DFT results

1. Cs₃Ag₂I₂Br₃ [I4/mmm]: r2SCAN shifted to the HSE06 gap with spin–orbit coupling long-wavelength limit of the optical refractive index n∞ 1.82, high-frequency relative permittivity 3.31, n(589 nm) 1.87, long-wavelength birefringence 0.050, double refraction for 589 nm light 0.067, lowest photon energy with direct absorption coefficient α_dir ≥ 1 μm⁻¹ 3.65 eV
2. Nb2Pt9Al [P4/mmm]: r2SCAN ρλ figure of merit along the worst transport axis 47.7 ×10⁻¹⁶ Ω m²
3. Y2Pt4P3 [I-4m2]: r2SCAN DOS at the Fermi level (SOC included) 0.25 per eV per atom, spin-orbit-corrected cohesive energy E_coh 5.49 eV/atom
4. AgMg2WO6 [P1]: r2SCAN mean local plus induced spin moment per Ag atom 1 μ_B
5. intermetallic Ba₆IrCu [R-3]: r2SCAN electron occupation of the 5p subshell per barium atom 6.0, centroid of the occupied Ba 5p PDOS (EF = 0) -14.33 eV, electron occupation of the 5d subshell per iridium atom 8.9, centroid of the occupied Ir 5d PDOS (EF = 0) -1.99 eV, electron occupation of the 3d subshell per copper atom 9.9, centroid of the occupied Cu 3d PDOS (EF = 0) -2.79 eV
6. Li8Pb3 [R-3m]: r2SCAN interband ε2 at 0.5 eV 52, interband ε2 at 0.75 eV 19, interband ε2 at 1 eV 25, interband ε2 at 1.25 eV 17, interband ε2 at 1.5 eV 17, interband ε2 at 2 eV 9.5
7. Pb₂Cu(OH)₂Cl₃ [I4₁/acd]: r2SCAN+rVV10 calculated smallest same-k valence-to-conduction gap with SOC 1.67 eV
8. intermetallic Ti₅TaIr₆ [Immm]: r2SCAN lightness (L*) 80, CIELAB a* (+ red, − green) 0.00, b* (CIELAB color) 0.00, C*ab 1
9. La2Ru2Ga2B [C2/m]: r2SCAN V/N 19.9 A^3/atom
10. CaPd2As2 [I4/mmm]: r2SCAN average net Bader charge per Ca atom 1.45 e, average net Bader charge per Pd atom -0.34 e, average net Bader charge per As atom -0.39 e
11. Zr₆As₂S [C2/m]: r2SCAN bulk modulus 128 GPa
12. C₁₁H₁₅N₃OS [P-1]: r2SCAN+rVV10 electron DOS mass mde 3.5 m0, effective density of states at the conduction band edge at room temperature 1.6e+20 cm^-3, energy separation between the two lowest conduction bands 0.13 eV, hole eff. mass 5.8 m0, m*_DOS,h 4.6 m0, Nv at room temperature 2.5e+20 cm^-3